DFT results

We ran r²SCAN+rVV10 on Pb7SiC4 [P3m1] (at 8 GPa) and found that its ΔV/V0 is -12.49 %.
We ran r²SCAN on Ga₂Y₂Sc₃N₇ [R3m] (under 6 GPa pressure) and found that its ΔV/V0 is -2.796 %.
When Ba3Au2Zn2P4 [P-3m1] (at 6 GPa) is calculated with r²SCAN, the ΔV/V0 is -7.474 %.
We ran r²SCAN on LuY₇C₃N [R3m] (under 1.5 GPa pressure) and found that its ΔV/V0 is -1.985 %.